Calculated properties

Task: estimate the HSE06 result for La2Pd4Pt2Al intermetallic in C2/m.
Answer: N(E) within ~0.2 eV of E_F 0.274 states/eV per atom

Task: estimate the MS-B86bl result for Zr3SSe3Te2 in P3m1.
Answer: N(E) within ~0.2 eV of E_F 0.218 states/eV per atom

Task: estimate the HSE06 result for the silver scandium selenide AgScSe2 in Ama2 (remark: doubtful: it includes the strain energy of another functional's geometry).
Answer: enthalpy of formation -1.13 eV/atom

Task: estimate the r²SCAN result for Pd6NiAl2 in Fmmm.
Answer: calculated VBM–CBM gap 0.00 eV

Task: estimate the r²SCAN result for MoPd in Pm-3m.
Answer: calculated density 10.83 g/cm³, mean nearest-neighbour distance 2.721 Å, lattice parameter a 3.142 Å and smallest separation between any palladium atom and another atom 2.721 Å

Q: What does MACE-MPA-0 (machine-learned potential) give for the yttrium hafnium germanide YHfGe in P4/nmm (remark: without LO-TO splitting)?
A: The highest optical phonon frequency at Γ is 160 cm⁻¹.

Task: estimate the N12 result for the barium mercury bismuth antimonide BaHg2BiSb in P2_1/m (remark: doubtful: it includes the strain energy of another functional's geometry).
Answer: enthalpy of formation -0.35 eV/atom

Task: estimate the r²SCAN result for the calcium copper arsenide CaCu4As2 in P4_2/mnm.
Answer: N(E) within ~0.4 eV of E_F 0.204 states/eV per atom

Task: estimate the PET-OMat-S (machine-learned potential) result for SrPtSi3 in I4mm.
Answer: volume 18.8 Å³/atom

Task: estimate the PBEsol+DMFT result for VCu8 intermetallic in I4/mmm (constrained to the VRh8 lattice).
Answer: largest local d moment surviving at long times in the paramagnet 3.125 Bohr magnetons and largest instantaneous d-shell moment m_inst 3.353 Bohr magnetons

Q: What does GAM give for Ga4N2PAs in P3m1 (P3m1-ordered, unlike-pair fraction 20%) (remark: doubtful: it includes the strain energy of another functional's geometry)?
A: The enthalpy of formation is 0.01 eV/atom.

Q: What does LDA+U give for the strontium iron tungsten oxide Sr2FeWO6 in Fm-3m (FM)?
A: The magnetic moment is 0.40 μB per atom.

Task: estimate the SCAN result for Ta2NbSbO10 in Cm (remark: doubtful: it includes the strain energy of another functional's geometry).
Answer: enthalpy of formation -2.59 eV/atom

Task: estimate the PET-OMat-S (machine-learned potential) result for Ta2Si in I4/mmm.
Answer: volume 16.6 Å³/atom

Q: What does HSE06 give for the chromium hafnium zirconium sulfide Cr2HfZr2S8 in C2/m?
A: The highest spin magnetic moment among all atomic sites is 3.107 Bohr magnetons.

Task: estimate the HSE06 result for FeGa5 intermetallic in I4/mcm.
Answer: calculated VBM–CBM gap 0.00 eV

Q: What does HSE06 give for AgSbF4 in P4/mmm?
A: The calculated direct gap E_g,dir is 3.925 eV, the reciprocal of the direction-averaged inverse hole effective mass is 1.697 mₑ and the median ħω of optical transitions is 9.248 eV.

Q: What does SevenNet-l3i5 (machine-learned potential) give for In2CN2O2 in P-3m1?
A: The c44 is 18.63 GPa, the isotropic Poisson ratio (VRH) is 0.432, the longitudinal sound velocity v_l (polycrystalline) is 4.840 km s⁻¹, the v_t (polycrystal) is 1.671 km s⁻¹ and the Debye temperature derived from elastic moduli is 240.3 K.

Task: estimate the HSE06+D3(BJ) result for C4H6Te2 in Fdd2.
Answer: calculated VBM–CBM gap 3.38 eV

Task: estimate the HSE06 result for V8CrMo intermetallic in C2/m (remark: doubtful: it relaxed to a cell whose proportions differ from the given one's by over 8%).
Answer: enthalpy of formation 0.04 eV/atom

Q: What does PBEsol give for the strontium platinum silicide Sr2Pt4Si3 in I-4m2?
A: The enthalpy of formation is -0.86 eV/atom.

Q: What does LDA give for the barium vanadium fluoride BaVF6 in R-3m?
A: The magnetic moment is 0.12 μB per atom.

Task: estimate the PBEsol result for ZrHf3Sb2As2 in P-3m1 (under biaxial strain of +1.5% in the (10-10) plane).
Answer: total energy per atom referenced to zero strain 5.149 meV per atom and average in-plane stress (tensile positive) 2.672 GPa

Q: What does rev-vdW-DF2 give for GeAs4STe6 in P-3m1 (under biaxial strain of +0.5% in the (0001) plane)?
A: The total energy per atom referenced to zero strain is 0.356 meV per atom and the average in-plane stress (tensile positive) is 0.442 GPa.